Calculated properties

* wurtzite AlN (space group P63mc), Be on Al's site next to a vacancy of Al, charge -1, spin 3/2, about Cs symmetry, nucleus: Al with 4 N at 1.87 to 1.89 Å, 5.02 Å from the atom with the most spin: DD-PBE0 on HSE06 geometries (remark: a state with opposed spins is lower; the ground state is unsure; the isotropic part lacks core polarization) isotropic ²⁷Al hyperfine coupling a -8.12 MHz, axial ²⁷Al hyperfine coupling b (A∥ = a + 2b) 0.43 MHz
* alpha-Al2O3 (space group R-3c, #167), complex of a germanium substitutional on aluminum and a germanium substitutional on aluminum (GeAl–GeAl), charge -1, spin 1/2, about C1 symmetry, nucleus: Al with 6 O at 1.82 to 1.99 Å, 2.85 Å from the atom with the most spin: DD-PBE0 on HSE06 geometries (remark: this charge is never the stable one; the isotropic part lacks core polarization) isotropic ²⁷Al hyperfine coupling a -4.91 MHz, axial ²⁷Al hyperfine coupling b (A∥ = a + 2b) 0.49 MHz